Zr4AsP2 in Cmcm by DFT-r2SCAN => mean Bader basin volume (Zr) 16.0 Å³, mean Bader basin volume (As) 27.9 Å³, mean Bader basin volume (P) 23.4 Å³
YVSb3 in Pbcm by DFT-r2SCAN => states at Fermi level with spin-orbit coupling 0.36 per eV per atom
Ca2NpO5 in C2/c by r²SCAN shifted to the HSE06 gap => refractive index at long wavelengths 1.92, electronic permittivity 3.69, refractive index at 589 nm 1.96, birefringence at long wavelengths 0.109, birefringence at 589 nm 0.110, Abbe number 32
TaMnRh2 in I4/mmm by DFT-r2SCAN => electrons per atom (filled shells, Ta 5d) 3.8, band centre from the Fermi level (filled shells, Ta 5d) -3.34 eV, electrons per atom (filled shells, Mn 3d) 5.4, band centre from the Fermi level (filled shells, Mn 3d) -3.31 eV, electrons per atom (filled shells, Rh 4d) 8.3, band centre from the Fermi level (filled shells, Rh 4d) -3.33 eV
Ca2YHfSb4 in P2/m by r²SCAN+rVV10 => mean Bader charge (Ca) 1.41 e, mean Bader charge (Y) 1.70 e, mean Bader charge (Hf) 1.65 e, mean Bader charge (Sb) -1.54 e
AcSnRuO6 in P-31c by DFT-r2SCAN => energy above hull 0.0 meV/atom, cohesive energy 5.48 eV/atom, density 6.86 g/cm³, formation energy with spin-orbit coupling -2.130 eV/atom
LiCu2Sn in P6_3/mmc by DFT-r2SCAN => reflectance (450 nm) 44 %, reflectance (550 nm) 34 %, reflectance (633 nm) 40 %, reflectance (650 nm) 42 %
C10H8Cl2N2OSV in P-1 by r²SCAN+rVV10 => volume 12 Å³/atom
Sr2Cu(PO4)2 in C2/m by DFT-r2SCAN => electron effective mass 13.00 m_e
CaBi2PdO6 in R3 by r²SCAN shifted to the HSE06 gap => refractive index at 589 nm (across c) 2.75, refractive index at 589 nm (along c) 2.64
Ag3Sc(AsO4)2 in C2/m by DFT-r2SCAN => energy above hull 17 meV/atom, cohesive energy 4.41 eV/atom, density 5.74 g/cm³
C23H22BrN3O3 in P1 by DFT-HSE06 => calculated least direct gap 4.40 eV, calculated band gap with spin-orbit coupling 4.38 eV
Ag3Cr3TiS8 in Cm by DFT-r2SCAN => energy above hull 14 meV/atom, cohesive energy 4.04 eV/atom, density 4.53 g/cm³
HfMnB4 in Pbam by DFT-r2SCAN => magnetic moment 0.0 μB/atom
La2Pd3InSn4 in P-4m2 by DFT-r2SCAN => density 8.34 g/cm³
La6CrGe2S14 in P1 by DFT-r2SCAN => elastic constant (C11) 94.3 GPa, elastic constant (C12) 46.4 GPa, elastic constant (C13) 46.3 GPa, elastic constant (C22) 104 GPa, elastic constant (C23) 40.5 GPa, elastic constant (C33) 105 GPa